DFT (r2SCAN) run on beta-Si₃N₄ [P6₃/m], complex formed by C incorporated on the Si sublattice and H at an interstitial site, charge +1, C1 symmetry, local vibrational mode: the highest of 5, mainly a stretch of N-H (remark: the neighbours' giving way would lower it by roughly 1%) finished: anharmonic fundamental wavenumber (along this mode alone) = 3471 cm-1, anharmonic first-overtone wavenumber = 6800 cm-1, anharmonic fundamental wavenumber (with D in place of H) = 2556 cm-1, anharmonic H/D wavenumber ratio = 1.358, anharmonic change of the wavenumber (from the harmonic one) = -3.8 %
DFT (r2SCAN) run on alpha-quartz SiO₂, complex formed by N incorporated on the O sublattice and H at an interstitial site, charge 0, C1 symmetry, local vibrational mode: the highest of 3, mainly a stretch of N-H finished: anharmonic fundamental wavenumber (along this mode alone) = 3357 cm-1, anharmonic first-overtone wavenumber = 6575 cm-1, anharmonic fundamental wavenumber (with D in place of H) = 2479 cm-1, anharmonic H/D wavenumber ratio = 1.354, anharmonic change of the wavenumber (from the harmonic one) = -3.9 %
DFT (r2SCAN) run on ZnTe, complex formed by N incorporated on the Te sublattice and H at an interstitial site, charge 0, C3v symmetry, local vibrational mode: the highest of 5, mainly a stretch of N-H finished: anharmonic fundamental wavenumber (along this mode alone) = 3198 cm-1, anharmonic first-overtone wavenumber = 6241 cm-1, anharmonic fundamental wavenumber (with D in place of H) = 2365 cm-1, anharmonic H/D wavenumber ratio = 1.352, anharmonic change of the wavenumber (from the harmonic one) = -4.4 %
DFT (r2SCAN) run on monoclinic ordered Hf₀.₅Zr₀.₅O₂ [Pc], complex formed by H at an interstitial site and an O interstitial, polar orthorhombic phase, Hf and Zr in alternate (001) planes, charge +1, at a 3-fold site of O, C1 symmetry, local vibrational mode: the highest of 4, mainly a stretch of O-H finished: anharmonic fundamental wavenumber (along this mode alone) = 3434 cm-1, anharmonic first-overtone wavenumber = 6668 cm-1, anharmonic fundamental wavenumber (with D in place of H) = 2536 cm-1, anharmonic H/D wavenumber ratio = 1.354, anharmonic change of the wavenumber (from the harmonic one) = -5.2 %
DFT (r2SCAN) run on 2H-MoS₂ [P6₃/mmc], complex formed by F incorporated on the S sublattice and H at an interstitial site, 2H polytype, at the measured lattice, charge 0, Cs symmetry, local vibrational mode: the highest of 3, mainly a stretch of Mo-H finished: anharmonic fundamental wavenumber (along this mode alone) = 2027 cm-1, anharmonic first-overtone wavenumber = 3971 cm-1, anharmonic fundamental wavenumber (with D in place of H) = 1457 cm-1, anharmonic H/D wavenumber ratio = 1.391, anharmonic change of the wavenumber (from the harmonic one) = -3.6 %
DFT (r2SCAN) run on GaN, complex formed by Cd incorporated on the Ga sublattice and H at an interstitial site, charge 0, Cs symmetry, local vibrational mode: the highest of 4, mainly a stretch of N-H finished: anharmonic fundamental wavenumber (along this mode alone) = 3147 cm-1, anharmonic first-overtone wavenumber = 6126 cm-1, anharmonic fundamental wavenumber (with D in place of H) = 2328 cm-1, anharmonic H/D wavenumber ratio = 1.352, anharmonic change of the wavenumber (from the harmonic one) = -4.9 %
DFT (r2SCAN) run on h-BN [P6₃/mmc], complex formed by a vacancy on the N sublattice and H at an interstitial site, at the measured lattice, charge 0, Cs symmetry, local vibrational mode: the only one, mainly a stretch of B-H finished: anharmonic fundamental wavenumber (along this mode alone) = 2584 cm-1, anharmonic first-overtone wavenumber = 5072 cm-1, anharmonic fundamental wavenumber (with D in place of H) = 1927 cm-1, anharmonic H/D wavenumber ratio = 1.341, anharmonic change of the wavenumber (from the harmonic one) = -3.6 %